Simulation summary

formula, case, method, remark, result
aqueous cleavage of the Si-N bond of Si(OSi(OH)3)(OH)2-NHSiH3 (a cluster model of nitride with silica on it) by water (helped by H3PO4), "3 further explicit waters, etchant at 1 mol/L, associative path", ωB97M-V/SMD//B3LYP-D4, this method missed its lab check; ωB97M-V's Si-N barriers are far below those from measured etch rates, "largest free energy barrier at 25 °C measured from the reactants or any preceding minimum 39.1 kJ mol⁻¹; per-bond log10 TST rate (rate in s⁻¹) for 1 M etchant at T = 25 °C 5.9; log_10 of the second-order transition-state theory rate constant per bond in M⁻¹ s⁻¹ (25 °C, dilute limit) 5.9"
Sn-O bond breaking by HF(aq) in SnO2 modeled as a Sn(OH)3-OSn(OH)3 cluster, "2 further explicit waters, etchant at 1 mol/L, an alternative to the lowest path found, a path on which the metal first binds the new group", ωB97M-V/C-PCM//B3LYP-D4, "this method missed its lab check; the metal has fewer neighbors than in many solids, so may react far more easily than its film; the metal may hold too few waters; ωB97M-V's barriers on metals are below measured ones; forms with a further bridge, which can be much lower, were left out", largest free energy barrier at 25 °C measured from the reactants or any preceding minimum 56.1 kJ mol⁻¹
the aqueous cleavage of the Si-N bond of Si(NHSiH3)2(OH)-NHSiH3 (a cluster model of silicon nitride) by NH2OH (by its O), "3 further explicit waters, etchant at 1 mol/L, associative path", LC-ωPBE-D3(BJ)/SMD//B3LYP-D4, this method missed its lab check; ωB97M-V's Si-N barriers are far below those from measured etch rates, largest free energy barrier at 25 °C measured from the reactants or any preceding minimum 59.4 kJ mol⁻¹; per-bond log10 TST rate (rate in s⁻¹) for 1 M etchant at T = 25 °C 2.4
the aqueous cleavage of the Si-O bond of Si(OH)3-OH by NH2OH (by its O), "3 further explicit waters, etchant at 1 mol/L, associative path", ωB97M-V/SMD//B3LYP-D4, this method missed its lab check, "largest free energy barrier at 25 °C measured from the reactants or any preceding minimum 75.1 kJ mol⁻¹; per-bond log10 TST rate (rate in s⁻¹) for 1 M etchant at T = 25 °C -0.4; log_10 of the second-order transition-state theory rate constant per bond in M⁻¹ s⁻¹ (25 °C, dilute limit) -0.4"
Si-Ge bond breaking by H3PO4(aq) in SiGe modeled as a SiH2(GeH3)-GeH3 cluster, "3 further explicit waters, etchant at 1 mol/L, an alternative to the lowest path found, direct path with no adduct", ωB97M-V/C-PCM//B3LYP-D4, this method missed its lab check; ωB97M-V's barriers for Ge and SiGe are far above those from measured etch rates, largest free energy barrier at 25 °C measured from the reactants or any preceding minimum 122.4 kJ mol⁻¹
aqueous Si–H oxidation of Si(OH)3-H with HO2⁻ as the oxidizing agent, "3 further explicit waters, etchant at 1 mol/L, multistep oxidation", DLPNO-CCSD(T)/CBS//B3LYP-D4 plus ωB97M-V/SMD solvation, this method missed its lab check, largest free energy barrier at 25 °C measured from the reactants or any preceding minimum 49.0 kJ mol⁻¹; per-bond log10 TST rate (rate in s⁻¹) for 1 M etchant at T = 25 °C 4.2
oxidation of the Si–Ge bond in the SiGe cluster model SiH(GeH3)(OH)-GeH3 by H2O2 in aqueous solution, "3 further explicit waters, etchant at 1 mol/L, multistep oxidation", ωB97M-V/SMD//B3LYP-D4, this method missed its lab check; ωB97M-V's barriers for Ge and SiGe are far above those from measured etch rates, "largest free energy barrier at 25 °C measured from the reactants or any preceding minimum 91.5 kJ mol⁻¹; per-bond log10 TST rate (rate in s⁻¹) for 1 M etchant at T = 25 °C -3.2; log_10 of the second-order transition-state theory rate constant per bond in M⁻¹ s⁻¹ (25 °C, dilute limit) -3.2"
Ge-H bond cleavage in Ge(SiH3)2F-H (SiGe cluster model) by aqueous HF, "3 further explicit waters, etchant at 1 mol/L, an alternative to the lowest path found, direct path with no adduct", ωB97M-V/SMD//B3LYP-D4, this method missed its lab check; ωB97M-V's barriers for Ge and SiGe are far above those from measured etch rates, largest free energy barrier at 25 °C measured from the reactants or any preceding minimum 122.9 kJ mol⁻¹